Within ωB97M-V//r²SCAN+rVV10, the reaction [C6H6N]* + HfCp(OMe)3 → OMe* + [C6H6N]Hf(C5H5)(OMe)2 (HfCp(OMe)3 = (cyclopentadienyl)trimethoxohafnium) at a full inhibitor layer of aniline (bound by aniline + OH* → C6H6N* + H2O; 4.2 per nm²), less one molecule per cell, on amorphous HfO2 with 6.7 OH per nm² (1.19 nm² cell) (remark: not checked against measurements; in the adsorbed product the ligand only bridges to the surface; one patch of a glass that a learned potential made) is found to have a reaction energy (from the separated reactants to the adsorbed products) of -0.95 eV.
H2 adsorbed on a full inhibitor layer of ethanethiol (bound by EtSH → C2H5S* + ½ H2; 5.0 per nm²) on TiN (100), bare (1.78 nm² cell) was studied in r²SCAN+rVV10, where its change in the cell's dipole moment on adsorption (positive if its positive end points outward) equals -0.01 e Å, its change in work function on adsorption equals 0.00 eV, its zero-point correction to the adsorption energy equals 0.15 eV and its harmonic entropy of adsorption (250 °C, 1 bar) equals -115 J/(mol K).